Calculated properties

compound  space group  system  method  remark  result
hexagonal carborundum  P63mc, #186  I1 stacking fault on (0001)  LDA on r2SCAN geometries  -  step in an electron's potential energy across the fault (going towards the cation face) -0.126 eV
hydroxylated monoclinic HfO2(-111) with terminal and bridging OH densities of 2.3 and 2.3 nm⁻² respectively  -  band of the O-H stretch of hydrogen-bonded OH bonded to two Hf (the higher in wavenumber of 2 such; one mode per cell) at the reacting site after the step O-H* + HfI4 → O-HfI3* + HI, lateral cell size 1.3 nm²  PBEsol  not checked against measurements; the product may have lower forms  infrared intensity (per cell, field normal to the surface) 13 km/mol
Cl substituting for Al at the metastable form of the coincidence interface of IrAl(110) with O-terminated α-quartz SiO2(0001)  -  substituting at the most open Al lattice site, areal density one solute per 1.27 nm², 10:6 cell matching, rotation angle 0°, SiO2 in-plane strains of 1.4% and -0.6%  r2SCAN  not checked against measurements; an idealized interface, with no sites tried inside the SiO2; the partner has distorted; the clean interface may be only metastable; the host has moments that may be an artifact; the solute relaxes over 1 Å off that site  segregation energy from a substitutional site in bulk IrAl (negative if bound) -3.83 eV
α-cristobalite SiO2(101) with 4.9 single silanols per nm²  -  etch step (*NH)3SiF + HCl(g) → (*NH)2SiClF + *NH2 (HCl breaking the Si-N back bond; NH in place of three of the site's O neighbours), 1.63 nm² cell  RPBE//r2SCAN+rVV10  not checked against measurements  adsorption energy before reaction (negative if bound) -0.17 eV; reaction energy (from the separated reactants to the product) 0.59 eV; reaction energy (from the separated reactants to the product, at the best site found) 0.30 eV
wurtzite AlN with Zn on 16.7% of the cation sites and Zr on 16.7% of the cation sites  -  (0001) film at +2% biaxial strain, one quasi-random Al32Zn8Zr8N48 cell, single domain  r2SCAN  not checked against measurements  elastic constant C11 292 GPa; elastic constant C12 122 GPa; elastic constant C13 115 GPa; elastic constant C33 224 GPa; elastic constant C44 103 GPa
freestanding (001)-oriented monoclinic HfO2 (P21/c) thin film with a thickness of 6 cation layers  -  2×1 cell, bare, doped with 2 Al for Hf and 1 O vacancy per 53 Å² cell, dopants in the second cation layer  one-shot HSE06 on r2SCAN+rVV10 orbitals and geometries  not checked against measurements  solution energy (taking up corundum and giving off monoclinic HfO2) 0.807 eV per Al
OH- and NH-terminated β-Si3N4(0001) (6.0 OH/nm², 6.0 NH/nm²)  -  reaction O-[C4H12NSi]* + MoO2Cl2 → O-MoOCl2(O[C4H12NSi])* at a full inhibitor layer of bis(dimethylamino)dimethylsilane (bound by SiMe2(NMe2)2 + H* → SiC4H12N* + C2H7N; 2.0 per nm²), 1.50 nm² slab cell, gas phase at 10 Pa  transition-state theory on HSE06-D3(BJ)//r2SCAN+rVV10  not checked against measurements; from a constrained structure, not a true saddle; the slab has a lower form; with estimated vibrations  log10 of the rate constant of the reaction from the adsorbed state in s⁻¹ (400 °C) -6.7
the reaction MoH2* → MoH* + H* on Si-terminated hexagonal MoSi2(10-11)  -  -  optB88-vdW//rev-vdW-DF2  this method puts whole depositions too far uphill; the surface itself rearranges; an adsorbed atom has sunk below the surface  reaction energy (each species adsorbed separately) -0.07 eV